orthorhombic AgGaSSe [Amm2] by LDA -> density of states N(E) averaged over approximately EF ± 0.2 eV 0.201 states/eV per atom, average Fermi velocity 9.101 10⁵ m/s
Ce2ZrO6 [P-3m1], +1.6% biaxial strain in the (0001) plane by CHGNet 0.3.0+D3(BJ) (machine-learned potential) -> E_strain 4.963 meV per atom, avg. in-plane stress (+ = tension) 3.767 GPa
monoclinic Ga2B3N3P2 [Cm], pressure: 10 GPa by PBEsol -> calculated minimum vertical band gap 1.837 eV
monoclinic Cd4N6ICl [C2] by PBE -> calculated bandgap 0.00 eV
monoclinic sodium chromite [C2/m] by PBEsol+U -> highest spin magnetic moment among all atomic sites 2.661 μB
clinopyroxene magnesium metagermanate, +4.5% strain along [001], no Poisson relaxation by PBE -> average distance from each atom to its closest neighbor 1.835 Å, smallest first-neighbour distance of oxygen 1.738 Å, maximum distance from O to its first-shell neighbors 1.856 Å
rhombohedral CoAg2Cu2 [R3m] by MACE-MPA-0 (machine-learned potential) -> volume 14.4 A^3/atom
Ge2ZrTiO6 [I4mm] by PBEsol -> mass density 4.793 g/cm3, average distance from each atom to its closest neighbor 1.949 Å, lattice parameter a 5.392 Å, c-axis length 9.062 Å, mean Ge-site bond distance (CN = 8) 2.542 Å
orthorhombic BaSrZr2O6 [Amm2] by PBE (remark: without LO-TO splitting) -> top zone-centre optical mode 727 cm^-1
hexagonal AsVSe4 [P-6m2] by PBE+D3(BJ) -> volume 20.9 A^3/atom
AuSn2Sb2 [Aea2], -1% biaxial strain in the (001) plane by SevenNet-0 (machine-learned potential) -> volume 26.7 A^3/atom
tetragonal Ta2Al3 [P4/m], fixed Ta2Ga3 cell by PET-OMat-S (machine-learned potential) -> bulk elastic modulus 141 GPa